Computed values

[optB88-vdW//r2SCAN+rVV10] bare TiN(100) surface, reaction C4H7O* + H2O → butanal + OH* at a full inhibitor layer of butanal (bound by butanal → C4H7O* + ½ H2; 5.6 per nm²), 1.78 nm² cell (remark: r2SCAN+rVV10 missed its lab check on layers' densities and losses; includes a rearrangement of the surface): activation barrier from the adsorbed state = 0.71 eV
[transition-state theory on rev-vdW-DF2//r2SCAN+rVV10] bare Rh(111), reaction Ru(EtCp)2 → C14H17Ru* + H* (by C-H scission; Ru(EtCp)2 = bis(ethylcyclopentadienyl)ruthenium), 0.99 nm² cell, gas at 10 Pa (remark: this method missed its lab check on sticking probabilities; a higher saddle may lie on the way; crowded by its periodic images; its electronic state is in doubt; r2SCAN+rVV10's magnetism here may be an artefact; with estimated vibrations): lg(k_rev/s⁻¹), T = 250 °C = 2.4, log10 of the reactive sticking coefficient at 250 °C = 0.0
[transition-state theory on HSE06-D3(BJ)//r2SCAN+rVV10] a-HfO₂ (6.7 OH/nm²), tetrakis(dimethylamido)hafnium adsorbed on a full inhibitor layer of butanoic acid (bound by nPrCOOH + OH* → C4H7O2* + H2O; 5.0 per nm²), less one molecule per cell,, 1.19 nm² cell, gas at 10 Pa (remark: not checked against measurements; one patch of a glass that a learned potential made; with estimated vibrations): log10(equilibrium coverage) of the molecularly adsorbed species at 250 °C, as a fraction of sites and with reactions neglected = -7.5
[HSE06-D3(BJ)//r2SCAN+rVV10] AlN(0001), with NH2 on three in four of the top Al atoms and NH3 on the rest, carrying the product of N-H* + Ru(acac)3 → N-Ru(acac)2* + Hacac, H2 adsorbed, 1.00 nm² cell (remark: not checked against measurements; the polar slab has an unscreened field; the precursor's own reaction is doubtful): adsorption energy for molecular (undissociated) adsorption, negative if favorable = -0.11 eV
[transition-state theory on optB88-vdW//r2SCAN+rVV10] bare copper(111), reaction Ru(tmm)(CO)3 → Ru(tmm)(CO)2* + CO* (Ru(tmm)(CO)3 = tricarbonyl(trimethylenemethane)ruthenium) at a full inhibitor layer of CF3COOH (bound by CF3COOH → C2O2F3* + ½ H2; 6.1 per nm²), less one molecule per cell,, 1.48 nm² cell, gas at 10 Pa (remark: not checked against measurements; a surface atom is drawn up, over an unknown barrier; an unconfirmed saddle; the inhibitors move aside, over an unknown barrier; with estimated vibrations): log10(k/s⁻¹) from the adsorbed state at 250 °C = -5.7
[transition-state theory on rev-vdW-DF2//r2SCAN+rVV10] bare ruthenium(0001), reaction Hf(NMe2)4 → C8H23HfN4* + H* (by C-H scission; Hf(NMe2)4 = tetrakis(dimethylamido)hafnium) at a full inhibitor layer of 1-hexene (bound by BuCHCH2 → C6H11* + ½ H2; 4.4 per nm²), less one molecule per cell,, 1.57 nm² cell, gas at 10 Pa (remark: not checked against measurements; assumes that the H is carried off; with estimated vibrations): log10 of net reaction events per site per second at 150 °C, disregarding competing reactions = -10.9, log10 of net reaction events per site per second at 250 °C, disregarding competing reactions = -10.1, log10 of net reaction events per site per second at 350 °C, disregarding competing reactions = -9.5
[r2SCAN+rVV10] amorphous Si3N4 with 4.3 NH2 and 4.3 NH per nm², reaction N-H* + Ru(EtCp)2 → N-Ru(EtCp)* + EtCpH (Ru(EtCp)2 = bis(ethylcyclopentadienyl)ruthenium) at a full inhibitor layer of (3-aminopropyl)triethoxysilane (bound by APTES → SiC9H22NO3* + H*; 1.7 per nm²), 1.16 nm² cell (remark: an unconfirmed saddle; one patch of a glass that a learned potential made; the reference layer relaxed to a lower form; the slab has a lower form): QTAIM charge of the reacting N atom at the transition state = -1.59 e, QTAIM charge of the reacting H atom at the transition state = 0.30 e, QTAIM charge of the reacting Ru atom at the transition state = 0.76 e, QTAIM charge of the reacting C atom at the transition state = -0.16 e
[r2SCAN+rVV10] α-cristobalite SiO₂(101) surface with 4.9 NH₂ groups per nm², reaction N-H* + MoOCl4 → N-MoOCl3* + HCl, 1.63 nm² cell (remark: the slab has a lower form; the surface is metastable, as it has a lower form): newly formed Mo-N bond length in the product = 1.91 Å
[rev-vdW-DF2//r2SCAN+rVV10] bare molybdenum(110), reaction [C6H5N]H* + Al(iBu)3 → [C6H5N]Al(iBu)2* + isobutane (Al(iBu)3 = triisobutylaluminium) at a full inhibitor layer of aniline (bound by aniline → C6H6N* + ½ H2; 2.6 per nm²), 1.54 nm² cell (remark: not checked against measurements): saddle-point energy relative to the isolated reactants = 0.14 eV, activation barrier from the adsorbed state = 1.14 eV, ΔEr for forming the adsorbed products from the non-interacting reactants = -1.61 eV, reaction energy between isolated reactants and isolated products = -1.23 eV
[transition-state theory on r2SCAN+rVV10] bare tungsten(110), reaction Hf(NO3)4 → HfN4O12* (with its ring open) at a full inhibitor layer of acetic acid (bound by AcOH → C2H3O2* + ½ H2; 7.4 per nm²), 1.48 nm² cell, gas at 10 Pa (remark: not checked against measurements; from a constrained structure, not a true saddle; its electronic state is in doubt; other bonds change too; the adsorbed precursor is ionized, so this holds only at about one per cell; the inhibitors move aside, over an unknown barrier; the top may be a constrained point on the way into the layer; with estimated vibrations): log10 of net reaction events per site per second at 150 °C, disregarding competing reactions = -8.7, log10 of net reaction events per site per second at 250 °C, disregarding competing reactions = -7.6, log10 of net reaction events per site per second at 350 °C, disregarding competing reactions = -6.8
[HSE06-D3(BJ)//r2SCAN+rVV10] Ge(100)-2×1:H, with a single H on every dimer atom, reaction Ge-H* + SiCl4 → Ge-SiCl3* + HCl, 1.28 nm² cell (remark: not checked against measurements): ΔEr for forming the adsorbed products from the non-interacting reactants = -0.19 eV, reaction energy between isolated reactants and isolated products = 0.00 eV, desorption energy of the gaseous by-product = 0.19 eV
[HSE06-D3(BJ)//r2SCAN+rVV10] hydroxylated monoclinic ZrO2(-111), with 4.5 bridging OH per nm², carrying the product of Mo(PhEt)2 → Mo(PhEt)* + PhEt, reaction Mo(PhEt)* + H2 → Mo(H2)* + PhEt (with the co-reactant's H-H bond parted), 1.33 nm² cell (remark: not checked against measurements; a lower path may exist; a spin crossing wasn't calculated; the precursor's own reaction is doubtful; the products lie above the transition state; the saddle covers only an earlier part of the step): saddle-point energy relative to the isolated reactants = 0.01 eV
[optB88-vdW//r2SCAN+rVV10] bare platinum(111), reaction C2H3O2* + H2O → AcOH + OH* at a full inhibitor layer of acetic acid (bound by AcOH → C2H3O2* + ½ H2; 7.2 per nm²), 1.67 nm² cell (remark: r2SCAN+rVV10 missed its lab check on layers' densities and losses; a higher saddle may lie on the way): saddle-point energy relative to the isolated reactants = 0.14 eV
[r2SCAN+rVV10] amorphous MoO₃ with 4.1 OH/nm² (model of the native oxide on Mo), reaction O-H* + Mo(PhEt)2 → O-Mo(PhEt)(PhEt·H)* (Mo(PhEt)2 = bis(ethylbenzene)molybdenum), 1.46 nm² cell (remark: this method missed its lab check on barriers; a higher saddle may lie on the way; a lower path may exist; one patch of a glass that a learned potential made; other bonds change too): activation barrier from the adsorbed state = 1.63 eV, saddle-point energy relative to the isolated reactants = -1.08 eV
[transition-state theory on optB88-vdW//r2SCAN+rVV10 (no better than guessing on published processes)] Mo native oxide (a-MoO₃ model, OH density 4.1 nm⁻²) versus a-SiO₂ (OH density 4.1 nm⁻²), initial uptake of (1-ethyl-1,4-cyclohexadiene)(ethylbenzene)ruthenium with no inhibitor, precursor at 10 Pa (remark: r2SCAN+rVV10 missed its lab check on sticking probabilities; first steps on ideal surfaces, not a film's selectivity; one patch of a glass that a learned potential made; the reference surface relaxed to a lower form; the slab has a lower form; this approach missed its lab check on selectivity; uptake on SiO2 is rough; uptake on oxidised Mo may be too high): log10 of the uptake rate on oxidised Mo over that on SiO₂ at 150 °C = 0.9
[transition-state theory on HSE06-D3(BJ)//r2SCAN+rVV10] wurtzite CoO(0001) with 5.7 bridging OH per nm² (a model of cobalt's native oxide), reaction MoO2Cl2 → MoO2Cl* + Cl* at a full inhibitor layer of 3-hexyne (bound by hexyne + H* → C6H11*; 2.8 per nm²), 1.40 nm² cell, gas at 10 Pa (remark: not checked against measurements; from a constrained structure, not a true saddle; the top may be a constrained point on the way into the layer; with estimated vibrations): log10(k/s⁻¹) from the adsorbed state at 400 °C = 3.1
[optB88-vdW//r2SCAN+rVV10] OH-terminated hexagonal La₂O₃(0001) at a coverage of 10.0 OH nm⁻², reaction MoCl5 → MoCl4* + Cl*, 1.20 nm² cell (remark: r2SCAN+rVV10 missed its lab check on barriers; a higher saddle may lie on the way; a lower path may exist; other bonds change too; the slab has a lower form; the surface has many forms, and lower ones may exist): saddle-point energy relative to the isolated reactants = -3.89 eV
[transition-state theory on ωB97M-V//r2SCAN+rVV10] a-Al₂O₃ (7.2 OH/nm²), MoO2Cl2 adsorbed on a full inhibitor layer of pinacolborane (bound by HBpin + H* → BC6H12O2* + H2; 2.7 per nm²), 1.11 nm² cell (remark: not checked against measurements; one patch of a glass that a learned potential made; the slab has a lower form; with estimated vibrations): Ea(molecular desorption, 400 °C) in the Arrhenius rate law = 0.52 eV, log10 of the molecular desorption rate constant in s⁻¹ at 250 °C = 11.4, log10 of the molecular desorption rate constant in s⁻¹ at 400 °C = 12.5, log10 of the molecular desorption rate constant in s⁻¹ at 550 °C = 13.2
[optB88-vdW//r2SCAN+rVV10] a-InGaZnO₄ (6.9 OH/nm²), reaction Hf(MeCp)2Me(OMe) → Hf(MeCp)2(OMe)* + Me* (with one of the surface's OH pulled off it and onto the Hf in the product's settled form, so that the unit has no bond to the surface; Hf(MeCp)2Me(OMe) = methoxo(methyl)bis(methylcyclopentadienyl)hafnium), 1.16 nm² cell (remark: not checked against measurements; a product has no bond to the surface, and might desorb; one patch of a glass that a learned potential made; the slab has a lower form): reaction energy before product desorption, relative to the separated reactants, with the surface annealed = -2.68 eV
[transition-state theory on optB88-vdW//r2SCAN+rVV10] bare cobalt(0001), reaction Co(CO)3(NO) → Co(CO)2(NO)* + CO*, 0.84 nm² cell, gas at 10 Pa (remark: r2SCAN+rVV10 missed its lab check on sticking probabilities; the product can fall back, so it assumes a further step that takes 1 s): log10 of net reaction events per site per second at 150 °C, disregarding competing reactions = 0.5, log10 of net reaction events per site per second at 250 °C, disregarding competing reactions = 0.5, log10 of net reaction events per site per second at 350 °C, disregarding competing reactions = 0.4, log10 of net reaction events per site per second at 450 °C, disregarding competing reactions = 0.4
[transition-state theory on rev-vdW-DF2//r2SCAN+rVV10] 4H-SiC(0001), with one OH on each top Si atom, reaction O-H* + HfCp(NMe2)3 → O-Hf(C5H5)(NMe2)2* + HNMe2 (HfCp(NMe2)3 = (cyclopentadienyl)tris(dimethylamido)hafnium), 0.98 nm² cell, gas at 10 Pa (remark: this method missed its lab check on sticking probabilities; a higher saddle may lie on the way; on the hexagonally stacked one of this polytype's two terraces): log10 of net reaction events per site per second at 150 °C, disregarding competing reactions = 1.1, log10 of net reaction events per site per second at 250 °C, disregarding competing reactions = 0.2, log10 of net reaction events per site per second at 350 °C, disregarding competing reactions = -0.5, log10 of net reaction events per site per second at 450 °C, disregarding competing reactions = -0.9